- luzonite-type Ga₃AlAs₄: PBE calculated minimum vertical band gap 0.461 eV; vs measured: Ga0.75Al0.25As (alloy, F-43m): band gap = 1.81 eV (film, 300 K, direct, reflectivity)
- Li₂TaNbO₆ [R3], external pressure of 5 GPa: rSCAN calculated minimum vertical band gap 4.513 eV
- BaSrHfTiO₆ [F-43m], external pressure of 15 GPa: PBEsol calculated minimum vertical band gap 2.642 eV
- TlInN₂ [P3m1], under biaxial strain of +2% in the (10-10) plane: PBE0 (remark: doubtful: the step to a band edge, which was taken from another method's bands, may not hold here) calculated minimum vertical band gap 0.842 eV